{"compound": "amorphous SiO2 with 4.1 OH per nm²", "system": "C atom (in C12H34N4Zr; bonded to 3 H and N; one of 4 alike) of reacted Zr(NEtMe)4 (turned into C12H34N4Zr (with H2 from the slab, on O)), coverage 0.69 per nm²", "method": "r2SCAN ΔSCF on r2SCAN+rVV10 geometries", "remark": "not checked against measurements; one small patch, and a learned potential made the glass; the surface is metastable, as it has a lower form; other products may be lower", "C 1s core-level binding-energy shift relative to C bonded to 3 H and N in gaseous Zr(NEtMe)4, averaged over 4 such atoms [eV]": 0.72, "initial-state part of the C 1s shift (relative to C bonded to 3 H and N in gaseous Zr(NEtMe)4, a mean over 4 such atoms) [eV]": 1.33, "final-state (screening) part of the C 1s shift (relative to C bonded to 3 H and N in gaseous Zr(NEtMe)4, a mean over 4 such atoms) [eV]": -0.61}
{"compound": "Mo(110) (clean surface)", "system": "C atom (in C3H11AlN; bonded to 3 H and N; one of 3 alike) of reacted AlH3(NMe3) (split into C3H11AlN (on Mo) and H (on Mo)), adsorbed at a surface density of 0.89 × 10¹⁴ per cm²", "method": "RPBE ΔSCF on r2SCAN+rVV10 geometries", "remark": "not checked against measurements; other products may be lower; the hole is probably overscreened in this small cell; a charge-transfer final state, so the main line may lie higher", "core-level C 1s binding-energy shift (relative to C bonded to 3 H and N in gaseous AlH3(NMe3), after adding the adsorbate-free surface's work function) [eV]": -0.18}
{"compound": "GaN(10-10) with 1 ML of NH2 on Ga and 1 ML of H on N (1 ML = one per top-layer atom of that element)", "system": "C atom (in C2H3O2, which has no bond to the surface; bonded to 2 O and C) of reacted acetic acid (split into C2H3O2 (with no bond to the surface) and H (on N)), adsorbed at a surface density of 1.01 × 10¹⁴ per cm²", "method": "HSE06 ΔSCF on r2SCAN+rVV10 geometries", "remark": "not checked against measurements; other products may be lower", "BE(C 1s) − BE(C 1s, C bonded to 2 O and C in AcOH gas) [eV]": -3.18}
{"compound": "β-Si3N4 (10-10) facet functionalized with NH2 at 4.5/nm² and NH at 4.5/nm²", "system": "C atom (in C5H7O2, which has no bond to the surface; bonded to 3 H and C; one of 2 alike) of reacted acetylacetone (enol) (split into C5H7O2 (with no bond to the surface) and H (on N)), adsorbed at a surface density of 0.76 × 10¹⁴ per cm²", "method": "r2SCAN ΔSCF on r2SCAN+rVV10 geometries", "remark": "not checked against measurements; other products may be lower", "core-level shift of C 1s with respect to the C bonded to 3 H and C in gaseous acetylacetone, averaged over 2 such atoms [eV]": -1.81, "initial-state part of the C 1s shift (relative to C bonded to 3 H and C in gaseous Hacac, a mean over 2 such atoms) [eV]": -0.72, "final-state (screening) part of the C 1s shift (relative to C bonded to 3 H and C in gaseous Hacac, a mean over 2 such atoms) [eV]": -1.09}
{"compound": "bare amorphous InGaZnO4", "system": "C atom (bonded to H, 2 C and Pt; one of 3 alike) of intact adsorbed Pt(MeCp)Me3, coverage 0.86 per nm²", "method": "r2SCAN ΔSCF on r2SCAN+rVV10 geometries", "remark": "not checked against measurements; one small patch, and a learned potential made the glass", "core-level C 1s binding-energy shift (relative to C bonded to H, 2 C and Pt in gaseous Pt(MeCp)Me3, a mean over 3 such atoms) [eV]": 0.69, "initial-state part of the C 1s shift (relative to C bonded to H, 2 C and Pt in gaseous Pt(MeCp)Me3, a mean over 3 such atoms) [eV]": 1.74, "final-state (screening) part of the C 1s shift (relative to C bonded to H, 2 C and Pt in gaseous Pt(MeCp)Me3, a mean over 3 such atoms) [eV]": -1.05}
{"compound": "Cu(111) (clean surface)", "system": "C atom (bonded to 2 H and 2 C; one of 2 alike) of intact adsorbed BuNH2, adsorbed at a surface density of 1.14 × 10¹⁴ per cm²", "method": "r2SCAN ΔSCF on r2SCAN+rVV10 geometries", "remark": "not checked against measurements; the hole is probably overscreened in this small cell", "core-level C 1s binding-energy shift (relative to C bonded to 2 H and 2 C in gaseous BuNH2, a mean over 2 such atoms, after adding the adsorbate-free surface's work function) [eV]": -0.53, "final-state (screening) part of the C 1s shift (relative to C bonded to 2 H and 2 C in gaseous BuNH2, a mean over 2 such atoms, after adding the adsorbate-free surface's work function) [eV]": -1.73}
{"compound": "W(110) (clean surface)", "system": "C atom (in C8H24N4Ta; bonded to 3 H and N; C-N 1.47 Å; one of 6 alike) of reacted Ta(NMe2)5 (split into C8H24N4Ta (on W) and C2H6N (on W)), adsorbed at a surface density of 0.88 × 10¹⁴ per cm²", "method": "r2SCAN ΔSCF on r2SCAN+rVV10 geometries", "remark": "not checked against measurements; other products may be lower", "C 1s binding energy plus the adsorbate-free surface's work function, minus the 1s binding energy of C bonded to 3 H and N in gas-phase Ta(NMe2)5 [eV]": -0.44}
{"compound": "amorphous Al2O3 with 7.2 OH per nm²", "system": "C atom (bonded to 3 H and N; one of 10 alike) of intact adsorbed Ta(NMe2)5, coverage 0.45 per nm²", "method": "HSE06 ΔSCF on r2SCAN+rVV10 geometries", "remark": "not checked against measurements; one small patch, and a learned potential made the glass; the surface is metastable, as it has a lower form; partly dissociated, with a bond stretched by over 18%; at best metastable, as a reacted form is lower; a bond of the surface opens", "C 1s binding energy shift with respect to C bonded to 3 H and N in gaseous pentakis(dimethylamido)tantalum [eV]": -0.37}
{"compound": "surface-hydroxylated m-HfO2(-111) (2.3 OH_t and 2.3 OH_br per nm²)", "system": "C atom (in C16H41HfN4; bonded to 2 H, N and C; C-N 1.47 Å, C-C 1.52 Å; one of 5 alike) of reacted Hf(NEt2)4 (turned into C16H41HfN4 (with H from the slab, on O)), adsorbed at a surface density of 0.57 × 10¹⁴ per cm²", "method": "r2SCAN ΔSCF on r2SCAN+rVV10 geometries", "remark": "not checked against measurements; other products may be lower", "core-level C 1s binding-energy shift (relative to C bonded to 2 H, N and C in gaseous Hf(NEt2)4, a mean over 8 such atoms) [eV]": -0.43, "initial-state part of the C 1s shift (relative to C bonded to 2 H, N and C in gaseous Hf(NEt2)4, a mean over 8 such atoms) [eV]": 0.26, "final-state (screening) part of the C 1s shift (relative to C bonded to 2 H, N and C in gaseous Hf(NEt2)4, a mean over 8 such atoms) [eV]": -0.69}
{"compound": "AlN(0001) surface with 3/4 of the topmost Al atoms terminated by NH2 and the remaining 1/4 by NH3", "system": "C atom (bonded to 3 H and C; one of 3 alike) of intact adsorbed AlEt3, adsorbed at a surface density of 1.00 × 10¹⁴ per cm²", "method": "HSE06 ΔSCF on r2SCAN+rVV10 geometries", "remark": "not checked against measurements; the slab has an unscreened polarization field", "C 1s CLS (zero at C attached to 3 H and C in gas-phase AlEt3) [eV]": -2.13}
{"compound": "Si0.5Ge0.5(100), with OH on each dimer's Si and H on its Ge, on alternate sides of the row", "system": "C atom (in C8H25HfN4; bonded to 3 H and N; C-N 1.46 Å; one of 2 alike) of reacted Hf(NMe2)4 (turned into C8H25HfN4 (with H from the slab, on O)), coverage 0.82 per nm²", "method": "PBEsol ΔSCF on r2SCAN+rVV10 geometries", "remark": "not checked against measurements; one random arrangement of the alloy; other products may be lower", "C 1s binding-energy shift relative to gas-phase Hf(NMe2)4 (C bonded to 3 H and N), averaged over 8 atoms of this kind [eV]": -1.33}
{"compound": "Ir(111) (clean surface)", "system": "C atom (bonded to 3 H and C; one of 3 alike) of intact adsorbed tBuOH, adsorbed at a surface density of 0.98 × 10¹⁴ per cm²", "method": "PBEsol ΔSCF on r2SCAN+rVV10 geometries", "remark": "not checked against measurements", "core-level C 1s binding-energy shift (relative to C bonded to 3 H and C in gaseous tBuOH, after adding the adsorbate-free surface's work function) [eV]": -0.66}
{"compound": "Ru(0001) (clean surface)", "system": "C atom (in C2H6N; bonded to 3 H and N; C-N 1.45 Å) of the adsorbed product of the step Ta(NMe2)5 → Ta(NMe2)4* + NMe2*, adsorbed at a surface density of 0.99 × 10¹⁴ per cm²", "method": "PBEsol ΔSCF on r2SCAN+rVV10 geometries", "remark": "not checked against measurements; the product may have lower forms", "C 1s binding energy plus the adsorbate-free surface's work function, minus the 1s binding energy of C bonded to 3 H and N in gas-phase Ta(NMe2)5 [eV]": 0.18}
{"compound": "Pd(111) (clean surface)", "system": "C atom (bonded to H and 2 C, and to Pd of the surface; one of 3 alike) of intact adsorbed pyridine, adsorbed at a surface density of 0.95 × 10¹⁴ per cm²", "method": "r2SCAN ΔSCF on r2SCAN+rVV10 geometries", "remark": "not checked against measurements", "core-level C 1s binding-energy shift (relative to C bonded to H and 2 C in gaseous pyridine, a mean over 3 such atoms, after adding the adsorbate-free surface's work function) [eV]": -1.31, "initial-state part of the C 1s shift (relative to C bonded to H and 2 C in gaseous pyridine, a mean over 3 such atoms, after adding the adsorbate-free surface's work function) [eV]": 1.72, "final-state (screening) part of the C 1s shift (relative to C bonded to H and 2 C in gaseous pyridine, a mean over 3 such atoms, after adding the adsorbate-free surface's work function) [eV]": -3.03}
{"compound": "4H-SiC", "space_group": "P63mc", "system": "Ge on Si's site next to P on Si's site, 4H polytype, charge +1, on the Si site with 4 C at 1.89 to 1.90 Å and the Si site with 4 C at 1.88 to 1.89 Å, atom: C with 1 P at 1.81 Å, 2 Si at 1.91 Å and 1 Ge at 1.99 Å, 1.8 Å from the defect", "method": "r2SCAN ΔSCF", "remark": "such values missed their lab check", "ΔE_B(C 1s) relative to the same site in the perfect lattice [eV]": 1.16, "C 1s BE shift referenced to the mean over C sites in the pristine host [eV]": 1.18, "initial-state contribution to the C 1s core-level shift relative to the same site in the perfect crystal [eV]": 1.30, "core-hole screening component of the carbon 1s XPS chemical shift vs. the same crystallographic site in the defect-free crystal [eV]": -0.14}
{"compound": "bare C54-TiSi2(001)", "system": "C atom (bonded to 3 H and N; C-N 1.45 Å; one of 4 alike) of intact adsorbed Sn(NMe2)4, coverage 0.64 per nm²", "method": "PBEsol ΔSCF on r2SCAN+rVV10 geometries", "remark": "not checked against measurements; the thin slab distorts; the surface is metastable, as it has a lower form; partly dissociated, with a bond stretched by over 18%; at best metastable, as a reacted form is lower; the hole is probably overscreened in this small cell; a charge-transfer final state, so the main line may lie higher", "Fermi-referenced carbon 1s binding energy plus the adsorbate-free surface's work function, minus the 1s binding energy of carbon bonded to 3 H and N in gaseous Sn(NMe2)4 [eV]": -1.30}
{"compound": "clean NiAl(110) surface", "system": "C atom (bonded to H, 2 C and Mg; one of 5 alike) of adsorbed MgCp2 (with a ligand detached from its metal), adsorbed at a surface density of 1.08 × 10¹⁴ per cm²", "method": "r2SCAN ΔSCF on r2SCAN+rVV10 geometries", "remark": "not checked against measurements; partly dissociated, with a bond stretched by over 18%", "core-level C 1s binding-energy shift (relative to C bonded to H, 2 C and Mg in gaseous MgCp2, after adding the adsorbate-free surface's work function) [eV]": -0.94, "initial-state part of the C 1s shift (relative to C bonded to H, 2 C and Mg in gaseous MgCp2, after adding the adsorbate-free surface's work function) [eV]": 0.77, "final-state (screening) part of the C 1s shift (relative to C bonded to H, 2 C and Mg in gaseous MgCp2, after adding the adsorbate-free surface's work function) [eV]": -1.71}
{"compound": "(0001) face of hexagonal-phase La2O3 after hydroxylation, with OH at an areal density of 10.0 nm⁻²", "system": "C atom (in C9H24N3Zr; bonded to 2 H, N and C; one of 3 alike) of the adsorbed product of the step O-H* + Zr(NEtMe)4 → O-Zr(NEtMe)3* + HNEtMe, adsorbed at a surface density of 0.83 × 10¹⁴ per cm²", "method": "HSE06 ΔSCF on r2SCAN+rVV10 geometries", "remark": "not checked against measurements; one of several forms of this termination; the surface is metastable, as it has a lower form; the product may have lower forms; a little less sure, as it converged slowly", "ΔE_B C 1s (ref. C bonded to 2 H, N and C in gaseous TEMAZ) [eV]": -1.34}
{"compound": "hydroxylated anatase TiO2 (001) facet with 4.7 singly coordinated OH groups per nm²", "system": "C atom (in C7H20NSi, which has no bond to the surface; bonded to 2 H, N and C; one of 2 alike) of reacted SiMe3(NEt2) (turned into C7H20NSi (with H from the slab, with no bond to the surface)), adsorbed at a surface density of 0.78 × 10¹⁴ per cm²", "method": "HSE06 ΔSCF on r2SCAN+rVV10 geometries", "remark": "not checked against measurements; the real surface's full reconstruction is left out; other products may be lower", "core-level C 1s binding-energy shift (relative to C bonded to 2 H, N and C in gaseous SiMe3(NEt2)) [eV]": 1.15}
{"compound": "(-111)-oriented monoclinic ZrO2 after surface hydroxylation (4.5 × 10¹⁴ OH/cm² in bridging sites)", "system": "C atom (bonded to 2 N, and to Zr of the surface) of intact adsorbed 1,3-dimethylimidazol-2-ylidene, adsorbed at a surface density of 0.75 × 10¹⁴ per cm²", "method": "PBEsol ΔSCF on r2SCAN+rVV10 geometries", "remark": "not checked against measurements; a bond of the surface opens", "core-level C 1s binding-energy shift relative to C bonded to 2 N in gaseous IMe [eV]": 0.30}
{"compound": "clean Cu2O(111) surface", "system": "C atom (in CH3; bonded to 3 H, and to O of the surface) of reacted AlMe2(OiPr) (split into C4H10AlO (on Cu and O) and CH3 (on O)), adsorbed at a surface density of 0.81 × 10¹⁴ per cm²", "method": "PBEsol ΔSCF on r2SCAN+rVV10 geometries", "remark": "not checked against measurements; another termination may be more stable; the surface is metastable, as it has a lower form; includes a rearrangement of the slab; other products may be lower; less sure, as electrons probably drifted into a level that the hole pulls down", "C 1s binding energy shift relative to C bonded to 3 H and Al in gas-phase AlMe2(OiPr) [eV]": 1.65}
{"compound": "Si(100)-(2×1) with one OH and one H coadsorbed on each dimer in a non-alternating arrangement along the row", "system": "C atom (in a molecule with no bond to the surface; bonded to 3 H and Si; one of 6 alike) of intact adsorbed SiMe3(NHSiMe3), adsorbed at a surface density of 0.85 × 10¹⁴ per cm²", "method": "r2SCAN ΔSCF on r2SCAN+rVV10 geometries", "remark": "not checked against measurements; the surface is metastable, as it has a lower form", "core-level C 1s binding-energy shift (relative to C bonded to 3 H and Si in gaseous SiMe3(NHSiMe3)) [eV]": -0.67, "initial-state part of the C 1s shift (relative to C bonded to 3 H and Si in gaseous SiMe3(NHSiMe3)) [eV]": 0.21, "final-state (screening) part of the C 1s shift (relative to C bonded to 3 H and Si in gaseous SiMe3(NHSiMe3)) [eV]": -0.88}
{"compound": "bare Co(0001)", "system": "C atom (in C2H5Zn; bonded to 2 H, C and Zn) of the adsorbed product of the step ZnEt2 → ZnEt* + Et*, coverage 1.19 per nm²", "method": "PBEsol ΔSCF on r2SCAN+rVV10 geometries", "remark": "not checked against measurements; the product may have lower forms; the hole is probably overscreened in this small cell", "core-level C 1s binding-energy shift (relative to C bonded to 2 H, C and Zn in gaseous ZnEt2, after adding the adsorbate-free surface's work function) [eV]": -1.11}
{"compound": "clean TiN(100) surface", "system": "C atom (bonded to 2 H and O, and to Ti of the surface) of intact adsorbed HCHO, adsorbed at a surface density of 0.86 × 10¹⁴ per cm²", "method": "RPBE ΔSCF on r2SCAN+rVV10 geometries", "remark": "not checked against measurements", "ΔBE(C 1s) vs. C bonded to 2 H and O in HCHO(g) (adsorbate-free surface work function added) [eV]": -7.49}